Simulation summary

r2SCAN meta-GGA predicts that Si2BAs (I-42d) (at 600 K) has an a-axis lattice thermal conductivity of 37 W/(m·K), a b-axis lattice thermal conductivity of 37 W/(m·K) and a LTC along the c-axis of 36 W/(m·K). r2SCAN meta-GGA gives rhombohedral Ti₃La₄O₁₂ (#148) (600 K) a lattice component of thermal conductivity (κl) of 1.9 W/(m·K), a κL (isotopically pure) of 1.9 W/(m·K), a κph with boundary scattering for 100 nm grains of 1.8 W/(m·K), a thermal diffusivity due to phonons of 0.59 mm²/s, an isochoric heat capacity Cv of 3.15 MJ/(m³ K) and a heat-capacity-weighted phonon–phonon linewidth in per cent of frequency of 7.6. r2SCAN meta-GGA gives alpha-alane (aluminum trihydride) (600 K) a lattice component of thermal conductivity (κl) of 30 W/(m·K), a κL (isotopically pure) of 30 W/(m·K), a κph with boundary scattering for 100 nm grains of 22 W/(m·K), a thermal diffusivity due to phonons of 9.2 mm²/s, an isochoric heat capacity Cv of 3.31 MJ/(m³ K) and a heat-capacity-weighted phonon–phonon linewidth in per cent of frequency of 2.7. r²SCAN+U gives tetragonal Fe₈MnZn₃O₁₆ (#115) (300 K) a lattice component of thermal conductivity (κl) of 18 W/(m·K), a κL (isotopically pure) of 18 W/(m·K), a κph with boundary scattering for 100 nm grains of 7.6 W/(m·K), a thermal diffusivity due to phonons of 6.1 mm²/s, an isochoric heat capacity Cv of 2.98 MJ/(m³ K) and a heat-capacity-weighted phonon–phonon linewidth in per cent of frequency of 1.9. r²SCAN+rVV10 gives GeSi2Se6 (C2/c) (at 300 K) an a-axis lattice thermal conductivity of 2.1 W/(m·K), a b-axis lattice thermal conductivity of 1.6 W/(m·K) and a LTC along the c-axis of 1.7 W/(m·K). r2SCAN meta-GGA gives rhombohedral CrMn₃S₆ (#148) (300 K) (remark: metallic, and in good metals electrons carry most of the heat; the lattice part leaves out scattering by electrons, so may be too high) a lattice component of thermal conductivity (κl) of 2.4 W/(m·K), a κL (isotopically pure) of 2.4 W/(m·K), a κph with boundary scattering for 100 nm grains of 1.9 W/(m·K), a thermal diffusivity due to phonons of 1.2 mm²/s, an isochoric heat capacity Cv of 2.07 MJ/(m³ K) and a heat-capacity-weighted phonon–phonon linewidth in per cent of frequency of 3.2. Measurements on CuInS2 (I-42d) find a thermal conductivity of 0.037 W/(cm K), or 3.7 W/(m K) (chalcopyrite). r2SCAN meta-GGA predicts that roquesite (copper indium disulfide) (300 K) has an a-axis lattice thermal conductivity of 8.9 W/(m·K), a b-axis lattice thermal conductivity of 8.9 W/(m·K) and a LTC along the c-axis of 9.6 W/(m·K). r²SCAN+rVV10 predicts that Ba2MgP2 (Ibam) (at 300 K) has a lattice component of thermal conductivity (κl) of 2.2 W/(m·K), a κL (isotopically pure) of 2.2 W/(m·K), a κph with boundary scattering for 100 nm grains of 1.5 W/(m·K), a thermal diffusivity due to phonons of 1.6 mm²/s, an isochoric heat capacity Cv of 1.31 MJ/(m³ K) and a heat-capacity-weighted phonon–phonon linewidth in per cent of frequency of 2.5.